- LaRh₂Sb (Pnma): r²SCAN imaginary part of the interband dielectric function at 0.5 eV 42, imaginary part of the interband dielectric function at 0.75 eV 32, imaginary part of the interband dielectric function at 1 eV 30, imaginary part of the interband dielectric function at 1.25 eV 24, imaginary part of the interband dielectric function at 1.5 eV 26, imaginary part of the interband dielectric function at 2 eV 18
- ZrPd₂Pt₅ (Fmmm): r²SCAN imaginary part of the interband dielectric function at 3 eV 12, imaginary part of the interband dielectric function at 5 eV 7.7
- LiTh₂Ir₄Si₃ (P4̄m2): r²SCAN imaginary part of the interband dielectric function at 3 eV 19, imaginary part of the interband dielectric function at 5 eV 9.7
- YVSi (P4/nmm): r²SCAN imaginary part of the interband dielectric function at 0.5 eV 21, imaginary part of the interband dielectric function at 0.75 eV 22, imaginary part of the interband dielectric function at 1 eV 21, imaginary part of the interband dielectric function at 1.25 eV 22, imaginary part of the interband dielectric function at 1.5 eV 21, imaginary part of the interband dielectric function at 2 eV 21
- Sr₂Cu₄Ge₃Sb (P4̄m2): r²SCAN imaginary part of the interband dielectric function at 3 eV 13, imaginary part of the interband dielectric function at 5 eV 7.3
- MgPdAu (Cm): r²SCAN imaginary part of the interband dielectric function at 0.5 eV 42, imaginary part of the interband dielectric function at 0.75 eV 40, imaginary part of the interband dielectric function at 1 eV 30, imaginary part of the interband dielectric function at 1.25 eV 21, imaginary part of the interband dielectric function at 1.5 eV 16, imaginary part of the interband dielectric function at 2 eV 13
- Y₆Ni₂Bi (Immm): r²SCAN imaginary part of the interband dielectric function at 3 eV 12, imaginary part of the interband dielectric function at 5 eV 5.9
- ScWCr₄ (F4̄3m): r²SCAN imaginary part of the interband dielectric function at 3 eV 22, imaginary part of the interband dielectric function at 5 eV 9.5
- FeRhPt (Cmcm): r²SCAN imaginary part of the interband dielectric function at 0.5 eV 81, imaginary part of the interband dielectric function at 0.75 eV 63, imaginary part of the interband dielectric function at 1 eV 53, imaginary part of the interband dielectric function at 1.25 eV 50, imaginary part of the interband dielectric function at 1.5 eV 48, imaginary part of the interband dielectric function at 2 eV 34
- Co₃Ge (Fm3̄m): r²SCAN imaginary part of the interband dielectric function at 3 eV 17, imaginary part of the interband dielectric function at 5 eV 7.6
- CaRuRh₂Ga₄ (R3̄m): r²SCAN imaginary part of the interband dielectric function at 0.5 eV 22, imaginary part of the interband dielectric function at 0.75 eV 33, imaginary part of the interband dielectric function at 1 eV 21, imaginary part of the interband dielectric function at 1.25 eV 22, imaginary part of the interband dielectric function at 1.5 eV 22, imaginary part of the interband dielectric function at 2 eV 18
- Y₂TiIr₄Si₃ (P4̄m2): r²SCAN imaginary part of the interband dielectric function at 0.5 eV 46, imaginary part of the interband dielectric function at 0.75 eV 28, imaginary part of the interband dielectric function at 1 eV 28, imaginary part of the interband dielectric function at 1.25 eV 21, imaginary part of the interband dielectric function at 1.5 eV 15, imaginary part of the interband dielectric function at 2 eV 15
- Zr₄GaGe₃ (Pm): r²SCAN imaginary part of the interband dielectric function at 3 eV 15, imaginary part of the interband dielectric function at 5 eV 11
- In₁₂GaBi₃ (P4/mmm): r²SCAN imaginary part of the interband dielectric function at 0.5 eV 201, imaginary part of the interband dielectric function at 0.75 eV 115, imaginary part of the interband dielectric function at 1 eV 68, imaginary part of the interband dielectric function at 1.25 eV 48, imaginary part of the interband dielectric function at 1.5 eV 34, imaginary part of the interband dielectric function at 2 eV 20
- Nb₂Ni₃Ga (P6₃/mmc): r²SCAN imaginary part of the interband dielectric function at 3 eV 16, imaginary part of the interband dielectric function at 5 eV 8.2
- CaLaInGa (F4̄3m): r²SCAN imaginary part of the interband dielectric function at 3 eV 6.6, imaginary part of the interband dielectric function at 5 eV 4.9
- LaPtGa₆ (P4/mmm): r²SCAN imaginary part of the interband dielectric function at 3 eV 21, imaginary part of the interband dielectric function at 5 eV 7.0
- Sr2AgIn3Sn4 (P-4m2): r²SCAN imaginary part of the interband dielectric function at 3 eV 17, imaginary part of the interband dielectric function at 5 eV 4.2
- Mg3Ag2Zn2Ga4 (P-3m1): r²SCAN imaginary part of the interband dielectric function at 0.5 eV 99, imaginary part of the interband dielectric function at 0.75 eV 58, imaginary part of the interband dielectric function at 1 eV 34, imaginary part of the interband dielectric function at 1.25 eV 29, imaginary part of the interband dielectric function at 1.5 eV 25, imaginary part of the interband dielectric function at 2 eV 27
- La₂PtCu₃Sn₄ (P4̄m2): r²SCAN imaginary part of the interband dielectric function at 3 eV 11, imaginary part of the interband dielectric function at 5 eV 8.6
- HfZn₂Ge (P4/mmm): r²SCAN imaginary part of the interband dielectric function at 0.5 eV 19, imaginary part of the interband dielectric function at 0.75 eV 15, imaginary part of the interband dielectric function at 1 eV 14, imaginary part of the interband dielectric function at 1.25 eV 13, imaginary part of the interband dielectric function at 1.5 eV 14, imaginary part of the interband dielectric function at 2 eV 20
- PaRuPH (P4/nmm): r²SCAN imaginary part of the interband dielectric function at 0.5 eV 28, imaginary part of the interband dielectric function at 0.75 eV 24, imaginary part of the interband dielectric function at 1 eV 20, imaginary part of the interband dielectric function at 1.25 eV 20, imaginary part of the interband dielectric function at 1.5 eV 23, imaginary part of the interband dielectric function at 2 eV 18
- Ba₃Pd₂Zn₄ (C2/m): r²SCAN imaginary part of the interband dielectric function at 3 eV 6.4, imaginary part of the interband dielectric function at 5 eV 2.5
- Nb₄GeC₂As (P6̄m2): r²SCAN imaginary part of the interband dielectric function at 0.5 eV 43, imaginary part of the interband dielectric function at 0.75 eV 29, imaginary part of the interband dielectric function at 1 eV 37, imaginary part of the interband dielectric function at 1.25 eV 36, imaginary part of the interband dielectric function at 1.5 eV 32, imaginary part of the interband dielectric function at 2 eV 18